Computed values

Q: What does AM05 give for Cs2BaTe2 (space group Ibam) (remark: doubtful: it includes the strain energy of another functional's geometry)?
A: The formation energy is -1.4 eV/atom.